Computed values

Calculations on hexagonal Sc6VBi2 (P-62m, #189) with r²SCAN yield a magnetization of 0.002 T and a spin polarisation at the Fermi level of 71 %.

Calculations on tetragonal Sr2PdZn4Si3 (P-4m2, #115) with r²SCAN yield a Sr-site Vzz of 1.47 ×10²¹ V/m², an EFG asymmetry parameter η at the Sr site of 0.10, a magnitude of the Sr quadrupole coupling constant of 10.8 MHz, a highest-frequency Sr NQR line of 1.80 MHz, a Pd-site Vzz of 8.33 ×10²¹ V/m² and an EFG asymmetry parameter η at the Pd site of 0.00.

Calculations on cubic La6Mg23Ir (Fm-3m, #225) with r²SCAN yield a single-crystal elastic constant C11 of 58.1 GPa, a single-crystal elastic constant C12 of 29.7 GPa and a single-crystal elastic constant C44 of 27.1 GPa.

With r2SCAN+rVV10 shifted to the HSE06 gap, we obtain for orthorhombic SOBr2 (Pca2_1, #29) an energy at which direct absorption first reaches 1 per micrometre of 3.65 eV, a calculated onset–gap separation (E_onset − E_gap) of 0.03 eV, an energy at which direct absorption first reaches 10 per micrometre of 3.95 eV, an absorption coefficient at 589 nm from direct transitions of 0.00 per μm and an ideal PCE at 0.5 μm absorber thickness (direct transitions only) of 0.7 %.